Computed values

HSE run on YAgIn5 [#123] finished: DOS within ~0.2 eV of EF = 0.339 states/eV per atom
v2-sregTM run on TaTi2SiC4 [#156], at 4.5 GPa finished: DOS within ~0.2 eV of EF = 0.457 states/eV per atom